Computed values

| Crystal | System | Theory | Greatest force pulling the Hf back [eV/Å] | Rise of the Hf at the greatest force [Å] | Angle of its flight from the normal (as the Hf comes clear) [degrees] | Kinetic energy of its lateral motion (as the Hf comes clear) [eV] | Kinetic energy of the slab (as the Hf comes clear) [eV] | Largest displacement in the slab (as the Hf comes clear) [Å] |
|---|---|---|---|---|---|---|---|---|
| bare (100)-oriented HfN surface | recoil ejection of Hf from the surface, single trajectory, Hf bonded to 5 N atoms of the slab and 0.14 Å lower than the highest atom, given 10.5 eV of kinetic energy along the outward normal, 0.82 nm² supercell, T = 0 K | r²SCAN molecular dynamics | 5.72 | 1.51 | 0 | 0.00 | 0.77 | 0.18 |